Calculated properties

When a Mo atom (bonded to 5 Cl, and to O of the surface) of intact adsorbed MoCl5 on amorphous Al2O3 with 7.2 OH per nm² (coverage 0.90 per nm²) is calculated with r2SCAN ΔSCF on r2SCAN+rVV10 geometries (remark: not checked against measurements; one small patch, and a learned potential made the glass; the surface is metastable, as it has a lower form; about the mean of a spin-split line; less sure for a transition metal in a compound), the initial-state part of the Mo 3d5/2 shift (relative to Mo bonded to 6 C in gaseous hexacarbonylmolybdenum) is 3.52 eV.